| compound | space group | case | functional | remark | result |
|---|---|---|---|---|---|
| HfSiO4 | I41/amd | Si on Hf's site next to Ti on Hf's site, charge -1, spin 1/2, about Cs symmetry, nucleus: Ti with 7 O at 1.97 to 2.21 Å, part of the defect and with the most spin | hybrid DFT (HSE06) | not checked against measurements | ⁴⁷Ti QCC 45.5 MHz; asymmetry parameter η 0.58 |
| rutile TiO2 | P42/mnm | W on Ti's site, charge 0, spin 1, about Cs symmetry, nucleus: Ti with 6 O at 1.99 to 2.06 Å, with the most spin | DD-PBE0 on HSE06 geometries | not checked against measurements | ⁴⁷Ti QCC 21.2 MHz |